Simulation summary

| Compound | Case | Theory | Remark | kt² [%] |
|---|---|---|---|---|
| wurtzite AlN doped with 33.3% Er on the cation sites | fully relaxed, single Al32Er16N48 SQS | LDA | the same calculation in r2SCAN+rVV10 missed its lab check | 16.5 |
| wurtzite GaN with Mg on 8.33% of the cation sites and Zr on 8.33% of the cation sites | stress-free, one quasi-random Ga40Mg4Zr4N48 cell | r²SCAN+rVV10 | not checked against measurements | 4.3 |
| wurtzite Al0.75Sc0.25N doped with 16.7% La on the cation sites | fully relaxed, single Al28Sc12La8N48 SQS | r2SCAN | the same calculation in r2SCAN+rVV10 missed its lab check | 10.8 |
| wurtzite ZnO doped with 41.7% Ca on the cation sites | fully relaxed, single Zn28Ca20O48 SQS | HSE06 | not checked against measurements | 30.3 |
| P6_3mc ZnO | (0001) layer biaxially strained by +1% | r2SCAN | not checked against measurements | 10.1 |
| wz-AlN:Ca,Ti with 25% Ca and 25% Ti as percentages of all cation sites | fully relaxed, single Al24Ca12Ti12N48 SQS | HSE06 | the same calculation in r2SCAN+rVV10 missed its lab check | 11.5 |
| wz-AlN:Zn,Zr with 12.5% Zn and 12.5% Zr as percentages of all cation sites | fully relaxed, single Al36Zn6Zr6N48 SQS | r2SCAN | the same calculation in r2SCAN+rVV10 missed its lab check | 11.3 |
| B-doped wurtzite AlN (16.7% of cations replaced), dopants in full columns along [0001] | fully relaxed Al40B8N48 supercell | PBEsol | the same calculation in r2SCAN+rVV10 missed its lab check | 7.2 |
| P6_3mc GaN | (0001) layer biaxially strained by 0% | r²SCAN+rVV10 | not checked against measurements | 1.6 |
| wz-GaN:Mg,Si with 16.7% Mg and 16.7% Si as percentages of all cation sites | (0001) film, +2% biaxial strain, one Ga32Mg8Si8N48 SQS | r²SCAN+rVV10 | not checked against measurements | 4.7 |
| scandium-doped wurtzite GaN (33.3% of cation sites) with dopants filling consecutive basal planes in turn | fully relaxed Ga32Sc16N48 supercell | LDA | not checked against measurements | 3.3 |
| wz-AlN:Mg,Ta with 25% Mg and 12.5% Ta as percentages of all cation sites | (0001) film, +3% biaxial strain, one Al30Mg12Ta6N48 SQS | PBEsol | the same calculation in r2SCAN+rVV10 missed its lab check; functionals disagree widely | 51.0 |
| wurtzite GaN with La on 16.7% of the cation sites | (0001) film at -2% biaxial strain, one quasi-random Ga40La8N48 cell | PBEsol | not checked against measurements | 1.1 |
| wurtzite AlN with Yb on 4.17% of the cation sites | stress-free, one quasi-random Al46Yb2N48 cell | r²SCAN+rVV10 | this method missed its lab check | 7.7 |
| wz-AlN:Mg,Ti with 8.33% Mg and 8.33% Ti as percentages of all cation sites | fully relaxed, single Al40Mg4Ti4N48 SQS | LDA | the same calculation in r2SCAN+rVV10 missed its lab check | 11.9 |
| wurtzite AlN doped with 8.33% Y on the cation sites | (0001) film, +2% biaxial strain, one Al44Y4N48 SQS | LDA | the same calculation in r2SCAN+rVV10 missed its lab check | 16.6 |